When the neutral Sc vacancy (site 2 of 4) in Sc₃ZrO [No. 8] (supercell of 30 atoms) is calculated with DFT-r2SCAN, the average DOS within approximately ±0.4 eV of the Fermi level is 0.986 states/eV per atom.